Formula & Space group & System & Functional & Remark & Result \\
\hline
reaction NiH(tmeda)Cl* + H* → Ni(tmeda)Cl* + H2* on Al-terminated NiAl(100) & - & tmeda: tetramethylethylenediamine & optB88-vdW//rev-vdW-DF2 & the same calculation in rev-vdW-DF2 missed its lab check; the saddle has no imaginary mode on a rigid slab & reaction barrier referenced to the separately adsorbed reactants 1.68 eV \\
chlorinated α-Al2O3(0001), with 5.1 terminal Cl and 5.1 bridging OH per nm² & - & recoil ejection of OH from the surface, kick along the outward normal to the group OH as a whole, which has 3 O-Al bonds to the surface and whose O lies 2.63 Å below the highest atom, 1.37 nm² cell at 0 K & r2SCAN meta-GGA & - & mean length of its O–Al bonds with the surface prior to the kick 1.96 Å; length of the group's internal O-H bond before the kick 0.98 Å; net Bader (AIM) charge on the group in the pre-recoil state -0.87 e; net atomic charge from Bader analysis of the O atom about to be kicked -1.55 e; mean Bader charge ⟨q_Al⟩ of its bonding partners before the recoil 2.49 e \\
the aqueous conversion of [WO3(C6H5O)(OH)]²⁻ (distorted trigonal bipyramidal, singlet, ligand bound by 1 phenolic O) to [WO2(C6H5O)(OH)3]²⁻ (octahedral, singlet, ligand bound by 1 phenolic O) & - & balanced by liquid water; ligand, in any protonation state: phenolate & PBE0-D3(BJ)/SMD//B3LYP-D4 with no outer waters & not checked against measurements & standard Gibbs free energy change at 25 °C 24.3 kJ/mol \\
H_i beneath the ferromagnetic Ni(111) surface & - & the most weakly bound atom of an adsorbed layer of 14.7 H atoms/nm² (7 per cell), with the others left on the surface, most stable site up to 2.15 Å deep & rev-vdW-DF2 & - & greatest distance moved by a host atom under the combined influence of the cell's H atoms 0.11 Å; total host strain energy E_strain from all H atoms in the cell 0.17 eV \\
dissociation of adsorbed SiHF into adsorbed SiH and adsorbed F on the Si-terminated (021) surface of ZrSi2 (c < a < b setting) & - & - & RPBE//rev-vdW-DF2 & the barrier may be too low, as DFT didn't follow the whole path & activation energy from the adsorbed reactant 0.64 eV \\
ScPtGa & Pnma & (111) top surface, current along [1-10], single crystal with fully diffuse surfaces & r2SCAN + a Boltzmann size-effect model & not checked against measurements; its bulk resistivity comes from a calculation that missed its lab check & resistivity at 295 K for a film thickness of 5 nm 36.2 μΩ·cm; resistivity at 295 K for a film thickness of 10 nm 29.7 μΩ·cm; resistivity at 295 K for a film thickness of 20 nm 26.4 μΩ·cm \\
4H-silicon carbide & - & Al substitutional on Si adjacent to a Sc substitutional on Si, 4H polytype, charge -1, spin 1/2, on the hexagonal site of Si and the quasi-cubic site of Si, about Cs symmetry, nucleus: C with 3 Si at 1.85 Å and 1 Al at 1.95 Å, 3.08 Å from the atom with the most spin, mean of 2 alike & HSE06 hybrid DFT & - & carbon-13 contact hyperfine coupling 5.02 MHz; anisotropic ¹³C HFC A_aniso (A∥ = A_iso + 2A_aniso) 2.83 MHz; N↑ − N↓ in the atom's Voronoi cell 0.023 electrons; s-projected spin magnetization within the atom's PAW sphere 0.001 electrons; p-orbital spin population in the atom's PAW sphere 0.014 electrons \\
amorphous In-Ga-Zn oxide (In:Ga:Zn = 1:3:6) & - & Zn atom (bonded to 4 O; to 5 O without the defect; 2.61 Å from the defect) at an O vacancy (charge 0; the missing O was bonded to 1 Ga and 3 Zn; nearest metals Zn at 1.5 Å, Ga at 2.2 Å, Zn at 2.4 Å, Zn at 2.6 Å and Ga at 3.1 Å) & LAK on r2SCAN geometries & such values missed their lab check; a learned potential made the glass; it may ionize in a larger cell & ⁶⁷Zn NMR quadrupolar coupling parameter C_Q 30.4 MHz \\